DFT results

| crystal | system | functional | remark | pre-reaction adsorption energy (negative = energetically favorable) [eV] | reaction energy from separated reactants to separated products [eV] | ΔE_rxn (separated reactants → separated products, best site found) [eV] | E(adsorbed products before desorption) − E(separated reactants) [eV] | energy cost of releasing the product molecule from the surface into the gas phase [eV] |
|---|---|---|---|---|---|---|---|---|
| hydroxylated α-cristobalite SiO₂(101) (single silanols, 4.9 OH/nm²) | reaction In-O-H* + Ti(OMe)4 → In-O-Ti(OMe)3* + MeOH (next cycle's ligand exchange; following O-H* + InMe3 → O-InMe2* + CH4 and then O-InMe2* + H2O → O-InMe(OH)* + CH4 and then O-InMe(OH)* + H2O → O-In(OH)2* + CH4; the grafted In is bonded to one O and one OH of the surface), simulation box cross-sectional area: 1.63 nm2 | HSE06-D3(BJ)//r²SCAN+rVV10 | not checked against measurements; the starting surface has a lower form | -2.00 | -0.46 | -1.04 | -1.54 | 1.08 |